When ZrMoNiSi2 (I-4m2) is calculated with PBE, the ΔH<sub>f</sub> is -0.5 eV atom⁻¹.